DFT results

Q: What does scalar-relativistic r2SCAN give for an isolated N⁰–In⁰ atom pair (lowest-lying electronic state obtained)?
A: The highest occupied molecular orbital (HOMO) energy at r = 0.15 Å is -7.66 eV, the highest occupied molecular orbital (HOMO) energy at r = 0.2 Å is -7.30 eV, the highest occupied molecular orbital (HOMO) energy at r = 0.25 Å is -7.13 eV, the highest occupied molecular orbital (HOMO) energy at r = 0.3 Å is -6.68 eV, the highest occupied molecular orbital (HOMO) energy at r = 0.35 Å is -6.74 eV and the highest occupied molecular orbital (HOMO) energy at r = 0.4 Å is -7.24 eV.

Task: estimate the scalar-relativistic r2SCAN result for an isolated Mg⁰–Cs⁰ atom pair (lowest-lying electronic state obtained).
Answer: highest occupied molecular orbital (HOMO) energy at r = 1.8 Å -2.61 eV, highest occupied molecular orbital (HOMO) energy at r = 2 Å -2.54 eV, highest occupied molecular orbital (HOMO) energy at r = 2.2 Å -2.38 eV, highest occupied molecular orbital (HOMO) energy at r = 2.4 Å -2.21 eV, highest occupied molecular orbital (HOMO) energy at r = 2.6 Å -2.05 eV and highest occupied molecular orbital (HOMO) energy at r = 2.8 Å -1.92 eV

Q: What does scalar-relativistic r2SCAN give for an isolated pair of neutral H and Sr atoms (lowest electronic state found)?
A: The highest occupied molecular orbital (HOMO) energy at r = 1.2 Å is -2.95 eV, the highest occupied molecular orbital (HOMO) energy at r = 1.3 Å is -2.92 eV, the highest occupied molecular orbital (HOMO) energy at r = 1.4 Å is -2.93 eV, the highest occupied molecular orbital (HOMO) energy at r = 1.5 Å is -2.96 eV and the highest occupied molecular orbital (HOMO) energy at r = 1.6 Å is -3.00 eV.

Task: estimate the scalar-relativistic r2SCAN result for an isolated Ni⁰–Br⁰ atom pair (lowest-lying electronic state obtained).
Answer: highest occupied molecular orbital (HOMO) energy at r = 0.25 Å -1.91 eV, highest occupied molecular orbital (HOMO) energy at r = 0.3 Å -2.43 eV, highest occupied molecular orbital (HOMO) energy at r = 0.35 Å -4.92 eV, highest occupied molecular orbital (HOMO) energy at r = 0.4 Å -4.00 eV, highest occupied molecular orbital (HOMO) energy at r = 0.45 Å -4.63 eV and highest occupied molecular orbital (HOMO) energy at r = 0.5 Å -3.53 eV

Q: What does scalar-relativistic r2SCAN give for an isolated Rh⁰–Te⁰ atom pair (lowest-lying electronic state obtained)?
A: The highest occupied molecular orbital (HOMO) energy at r = 0.8 Å is -4.82 eV, the highest occupied molecular orbital (HOMO) energy at r = 0.9 Å is -5.50 eV, the highest occupied molecular orbital (HOMO) energy at r = 1 Å is -5.73 eV, the highest occupied molecular orbital (HOMO) energy at r = 1.1 Å is -5.23 eV, the highest occupied molecular orbital (HOMO) energy at r = 1.2 Å is -4.46 eV and the highest occupied molecular orbital (HOMO) energy at r = 1.3 Å is -4.97 eV.

Q: What does scalar-relativistic r2SCAN give for an isolated Ir⁰–Tl⁰ atom pair (lowest-lying electronic state obtained)?
A: The highest occupied molecular orbital (HOMO) energy at r = 1 Å is -6.66 eV, the highest occupied molecular orbital (HOMO) energy at r = 1.1 Å is -6.27 eV, the highest occupied molecular orbital (HOMO) energy at r = 1.2 Å is -5.84 eV, the highest occupied molecular orbital (HOMO) energy at r = 1.3 Å is -5.60 eV, the highest occupied molecular orbital (HOMO) energy at r = 1.4 Å is -5.33 eV and the highest occupied molecular orbital (HOMO) energy at r = 1.5 Å is -5.13 eV.

Task: estimate the scalar-relativistic r2SCAN result for an isolated K⁰–Au⁰ atom pair (lowest-lying electronic state obtained).
Answer: highest occupied molecular orbital (HOMO) energy at r = 0.3 Å -4.56 eV, highest occupied molecular orbital (HOMO) energy at r = 0.35 Å -4.22 eV, highest occupied molecular orbital (HOMO) energy at r = 0.4 Å -3.89 eV, highest occupied molecular orbital (HOMO) energy at r = 0.45 Å -2.72 eV, highest occupied molecular orbital (HOMO) energy at r = 0.5 Å -2.23 eV and highest occupied molecular orbital (HOMO) energy at r = 0.6 Å -2.82 eV

Task: estimate the scalar-relativistic r2SCAN result for an isolated pair of neutral Rb and Rh atoms (lowest electronic state found).
Answer: highest occupied molecular orbital (HOMO) energy at r = 0.7 Å -3.24 eV, highest occupied molecular orbital (HOMO) energy at r = 0.8 Å -3.81 eV, highest occupied molecular orbital (HOMO) energy at r = 0.9 Å -4.96 eV, highest occupied molecular orbital (HOMO) energy at r = 1 Å -5.79 eV, highest occupied molecular orbital (HOMO) energy at r = 1.1 Å -6.36 eV and highest occupied molecular orbital (HOMO) energy at r = 1.2 Å -6.05 eV

Task: estimate the scalar-relativistic r2SCAN result for an isolated Cu⁰–Br⁰ atom pair (lowest-lying electronic state obtained).
Answer: highest occupied molecular orbital (HOMO) energy at r = 0.25 Å -2.42 eV, highest occupied molecular orbital (HOMO) energy at r = 0.3 Å -2.60 eV, highest occupied molecular orbital (HOMO) energy at r = 0.35 Å -5.28 eV, highest occupied molecular orbital (HOMO) energy at r = 0.4 Å -4.31 eV, highest occupied molecular orbital (HOMO) energy at r = 0.45 Å -3.64 eV and highest occupied molecular orbital (HOMO) energy at r = 0.5 Å -2.73 eV

Q: What does scalar-relativistic r2SCAN give for an isolated Cr⁰–Os⁰ atom pair (lowest-lying electronic state obtained)?
A: The highest occupied molecular orbital (HOMO) energy at r = 1.3 Å is -3.55 eV, the highest occupied molecular orbital (HOMO) energy at r = 1.4 Å is -3.65 eV, the highest occupied molecular orbital (HOMO) energy at r = 1.5 Å is -3.76 eV, the highest occupied molecular orbital (HOMO) energy at r = 1.6 Å is -3.52 eV, the highest occupied molecular orbital (HOMO) energy at r = 1.8 Å is -3.97 eV and the highest occupied molecular orbital (HOMO) energy at r = 2 Å is -3.97 eV.

Q: What does scalar-relativistic r2SCAN give for an isolated pair of neutral Zn and Tl atoms (lowest electronic state found)?
A: The highest occupied molecular orbital (HOMO) energy at r = 1.4 Å is -4.88 eV, the highest occupied molecular orbital (HOMO) energy at r = 1.5 Å is -4.58 eV, the highest occupied molecular orbital (HOMO) energy at r = 1.6 Å is -4.39 eV, the highest occupied molecular orbital (HOMO) energy at r = 1.8 Å is -4.10 eV, the highest occupied molecular orbital (HOMO) energy at r = 2 Å is -3.87 eV and the highest occupied molecular orbital (HOMO) energy at r = 2.2 Å is -3.67 eV.

Task: estimate the scalar-relativistic r2SCAN result for an isolated Pd⁰–Te⁰ atom pair (lowest-lying electronic state obtained).
Answer: highest occupied molecular orbital (HOMO) energy at r = 0.8 Å -5.77 eV, highest occupied molecular orbital (HOMO) energy at r = 0.9 Å -5.70 eV, highest occupied molecular orbital (HOMO) energy at r = 1 Å -6.15 eV, highest occupied molecular orbital (HOMO) energy at r = 1.1 Å -5.78 eV, highest occupied molecular orbital (HOMO) energy at r = 1.2 Å -5.23 eV and highest occupied molecular orbital (HOMO) energy at r = 1.3 Å -4.91 eV

Q: What does scalar-relativistic r2SCAN give for an isolated Cs⁰–Os⁰ atom pair (lowest-lying electronic state obtained)?
A: The highest occupied molecular orbital (HOMO) energy at r = 2.6 Å is -3.66 eV.

Task: estimate the scalar-relativistic r2SCAN result for an isolated F⁰–Cl⁰ atom pair (lowest-lying electronic state obtained).
Answer: highest occupied molecular orbital (HOMO) energy at r = 1.4 Å -7.31 eV and highest occupied molecular orbital (HOMO) energy at r = 1.5 Å -7.73 eV

Task: estimate the scalar-relativistic r2SCAN result for an isolated Ne⁰–Si⁰ atom pair (lowest-lying electronic state obtained).
Answer: highest occupied molecular orbital (HOMO) energy at r = 2.4 Å -4.75 eV, highest occupied molecular orbital (HOMO) energy at r = 2.6 Å -4.80 eV and highest occupied molecular orbital (HOMO) energy at r = 2.8 Å -4.84 eV

Task: estimate the scalar-relativistic r2SCAN result for an isolated pair of neutral H and Re atoms (lowest electronic state found).
Answer: highest occupied molecular orbital (HOMO) energy at r = 0.07 Å -5.08 eV, highest occupied molecular orbital (HOMO) energy at r = 0.1 Å -5.12 eV, highest occupied molecular orbital (HOMO) energy at r = 0.125 Å -5.16 eV, highest occupied molecular orbital (HOMO) energy at r = 0.15 Å -5.25 eV, highest occupied molecular orbital (HOMO) energy at r = 0.2 Å -5.25 eV and highest occupied molecular orbital (HOMO) energy at r = 0.25 Å -5.27 eV

Task: estimate the scalar-relativistic r2SCAN result for an isolated pair of neutral C and F atoms (lowest electronic state found).
Answer: highest occupied molecular orbital (HOMO) energy at r = 0.25 Å -5.12 eV, highest occupied molecular orbital (HOMO) energy at r = 0.3 Å -4.93 eV, highest occupied molecular orbital (HOMO) energy at r = 0.35 Å -2.95 eV, highest occupied molecular orbital (HOMO) energy at r = 0.4 Å -2.61 eV, highest occupied molecular orbital (HOMO) energy at r = 0.45 Å -2.51 eV and highest occupied molecular orbital (HOMO) energy at r = 0.5 Å -2.44 eV

Q: What does scalar-relativistic r2SCAN give for an isolated Cu⁰–Ru⁰ atom pair (lowest-lying electronic state obtained)?
A: The highest occupied molecular orbital (HOMO) energy at r = 1.3 Å is -4.09 eV, the highest occupied molecular orbital (HOMO) energy at r = 1.4 Å is -4.16 eV, the highest occupied molecular orbital (HOMO) energy at r = 1.5 Å is -4.18 eV, the highest occupied molecular orbital (HOMO) energy at r = 1.6 Å is -3.97 eV, the highest occupied molecular orbital (HOMO) energy at r = 1.8 Å is -3.96 eV and the highest occupied molecular orbital (HOMO) energy at r = 2 Å is -4.00 eV.

Task: estimate the scalar-relativistic r2SCAN result for an isolated He⁰–Tl⁰ atom pair (lowest-lying electronic state obtained).
Answer: highest occupied molecular orbital (HOMO) energy at r = 1.4 Å -3.14 eV, highest occupied molecular orbital (HOMO) energy at r = 1.5 Å -3.07 eV, highest occupied molecular orbital (HOMO) energy at r = 1.6 Å -3.01 eV, highest occupied molecular orbital (HOMO) energy at r = 1.8 Å -2.93 eV, highest occupied molecular orbital (HOMO) energy at r = 2 Å -2.90 eV and highest occupied molecular orbital (HOMO) energy at r = 2.2 Å -2.88 eV

Q: What does scalar-relativistic r2SCAN give for an isolated Sr⁰–Y⁰ atom pair (lowest-lying electronic state obtained)?
A: The highest occupied molecular orbital (HOMO) energy at r = 2.2 Å is -2.56 eV, the highest occupied molecular orbital (HOMO) energy at r = 2.4 Å is -2.57 eV, the highest occupied molecular orbital (HOMO) energy at r = 2.6 Å is -2.82 eV, the highest occupied molecular orbital (HOMO) energy at r = 2.8 Å is -2.98 eV and the highest occupied molecular orbital (HOMO) energy at r = 3 Å is -3.07 eV.

Q: What does scalar-relativistic r2SCAN give for an isolated pair of neutral Cl and La atoms (lowest electronic state found)?
A: The highest occupied molecular orbital (HOMO) energy at r = 0.25 Å is -3.76 eV, the highest occupied molecular orbital (HOMO) energy at r = 0.3 Å is -3.64 eV, the highest occupied molecular orbital (HOMO) energy at r = 0.35 Å is -3.87 eV, the highest occupied molecular orbital (HOMO) energy at r = 0.4 Å is -2.21 eV, the highest occupied molecular orbital (HOMO) energy at r = 0.45 Å is -4.75 eV and the highest occupied molecular orbital (HOMO) energy at r = 0.5 Å is -4.80 eV.

Q: What does scalar-relativistic r2SCAN give for an isolated F⁰–Cs⁰ atom pair (lowest-lying electronic state obtained)?
A: The highest occupied molecular orbital (HOMO) energy at r = 0.5 Å is -3.06 eV, the highest occupied molecular orbital (HOMO) energy at r = 0.6 Å is -3.47 eV, the highest occupied molecular orbital (HOMO) energy at r = 0.7 Å is -3.52 eV, the highest occupied molecular orbital (HOMO) energy at r = 0.8 Å is -3.35 eV, the highest occupied molecular orbital (HOMO) energy at r = 0.9 Å is -3.30 eV and the highest occupied molecular orbital (HOMO) energy at r = 1 Å is -3.36 eV.

Q: What does scalar-relativistic r2SCAN give for an isolated Ar⁰–Ni⁰ atom pair (lowest-lying electronic state obtained)?
A: The highest occupied molecular orbital (HOMO) energy at r = 0.2 Å is -3.91 eV, the highest occupied molecular orbital (HOMO) energy at r = 0.25 Å is -2.41 eV, the highest occupied molecular orbital (HOMO) energy at r = 0.3 Å is -3.89 eV, the highest occupied molecular orbital (HOMO) energy at r = 0.35 Å is -3.52 eV, the highest occupied molecular orbital (HOMO) energy at r = 0.4 Å is -3.26 eV and the highest occupied molecular orbital (HOMO) energy at r = 0.45 Å is -3.06 eV.

Task: estimate the scalar-relativistic r2SCAN result for an isolated pair of neutral C and Pd atoms (lowest electronic state found).
Answer: highest occupied molecular orbital (HOMO) energy at r = 0.45 Å -4.64 eV, highest occupied molecular orbital (HOMO) energy at r = 0.5 Å -4.59 eV, highest occupied molecular orbital (HOMO) energy at r = 0.6 Å -3.47 eV, highest occupied molecular orbital (HOMO) energy at r = 0.7 Å -3.92 eV, highest occupied molecular orbital (HOMO) energy at r = 0.8 Å -4.02 eV and highest occupied molecular orbital (HOMO) energy at r = 0.9 Å -4.16 eV

Q: What does scalar-relativistic r2SCAN give for an isolated Lu⁰–Bi⁰ atom pair (lowest-lying electronic state obtained)?
A: The highest occupied molecular orbital (HOMO) energy at r = 1.6 Å is -4.52 eV, the highest occupied molecular orbital (HOMO) energy at r = 1.8 Å is -4.60 eV, the highest occupied molecular orbital (HOMO) energy at r = 2 Å is -4.76 eV, the highest occupied molecular orbital (HOMO) energy at r = 2.2 Å is -4.80 eV, the highest occupied molecular orbital (HOMO) energy at r = 2.4 Å is -4.43 eV and the highest occupied molecular orbital (HOMO) energy at r = 2.6 Å is -4.17 eV.

Task: estimate the scalar-relativistic r2SCAN result for an isolated Sb⁰–La⁰ atom pair (lowest-lying electronic state obtained).
Answer: highest occupied molecular orbital (HOMO) energy at r = 0.35 Å -3.40 eV, highest occupied molecular orbital (HOMO) energy at r = 0.4 Å -3.53 eV, highest occupied molecular orbital (HOMO) energy at r = 0.45 Å -4.34 eV, highest occupied molecular orbital (HOMO) energy at r = 0.5 Å -6.66 eV, highest occupied molecular orbital (HOMO) energy at r = 0.6 Å -4.63 eV and highest occupied molecular orbital (HOMO) energy at r = 0.7 Å -5.19 eV

Task: estimate the scalar-relativistic r2SCAN result for an isolated neutral Zn–Zn atom pair (lowest-lying electronic state obtained).
Answer: highest occupied molecular orbital (HOMO) energy at r = 2 Å -4.64 eV, highest occupied molecular orbital (HOMO) energy at r = 2.2 Å -4.79 eV, highest occupied molecular orbital (HOMO) energy at r = 2.4 Å -4.95 eV, highest occupied molecular orbital (HOMO) energy at r = 2.6 Å -5.11 eV and highest occupied molecular orbital (HOMO) energy at r = 2.8 Å -5.27 eV

Q: What does scalar-relativistic r2SCAN give for an isolated H⁰–F⁰ atom pair (lowest-lying electronic state obtained)?
A: The highest occupied molecular orbital (HOMO) energy at r = 0.05 Å is -13.91 eV, the highest occupied molecular orbital (HOMO) energy at r = 0.07 Å is -13.75 eV, the highest occupied molecular orbital (HOMO) energy at r = 0.1 Å is -13.40 eV, the highest occupied molecular orbital (HOMO) energy at r = 0.125 Å is -13.09 eV, the highest occupied molecular orbital (HOMO) energy at r = 0.15 Å is -12.81 eV and the highest occupied molecular orbital (HOMO) energy at r = 0.2 Å is -12.39 eV.

Task: estimate the scalar-relativistic r2SCAN result for an isolated Y⁰–Cd⁰ atom pair (lowest-lying electronic state obtained).
Answer: highest occupied molecular orbital (HOMO) energy at r = 1.3 Å -3.32 eV, highest occupied molecular orbital (HOMO) energy at r = 1.4 Å -3.26 eV, highest occupied molecular orbital (HOMO) energy at r = 1.5 Å -3.13 eV, highest occupied molecular orbital (HOMO) energy at r = 1.6 Å -3.77 eV, highest occupied molecular orbital (HOMO) energy at r = 1.8 Å -3.69 eV and highest occupied molecular orbital (HOMO) energy at r = 2 Å -3.66 eV

Task: estimate the scalar-relativistic r2SCAN result for an isolated pair of neutral Mg atoms (lowest electronic state found).
Answer: highest occupied molecular orbital (HOMO) energy at r = 2.4 Å -3.68 eV, highest occupied molecular orbital (HOMO) energy at r = 2.6 Å -3.77 eV, highest occupied molecular orbital (HOMO) energy at r = 2.8 Å -3.87 eV, highest occupied molecular orbital (HOMO) energy at r = 3 Å -3.97 eV and highest occupied molecular orbital (HOMO) energy at r = 3.25 Å -4.10 eV

Q: What does scalar-relativistic r2SCAN give for an isolated Fe⁰–Pb⁰ atom pair (lowest-lying electronic state obtained)?
A: The highest occupied molecular orbital (HOMO) energy at r = 0.8 Å is -4.60 eV, the highest occupied molecular orbital (HOMO) energy at r = 0.9 Å is -4.71 eV, the highest occupied molecular orbital (HOMO) energy at r = 1 Å is -5.29 eV, the highest occupied molecular orbital (HOMO) energy at r = 1.1 Å is -5.01 eV, the highest occupied molecular orbital (HOMO) energy at r = 1.2 Å is -4.76 eV and the highest occupied molecular orbital (HOMO) energy at r = 1.3 Å is -4.42 eV.

Q: What does scalar-relativistic r2SCAN give for an isolated pair of neutral Sc atoms (lowest electronic state found)?
A: The highest occupied molecular orbital (HOMO) energy at r = 1.8 Å is -2.43 eV, the highest occupied molecular orbital (HOMO) energy at r = 2 Å is -2.86 eV and the highest occupied molecular orbital (HOMO) energy at r = 2.2 Å is -2.68 eV.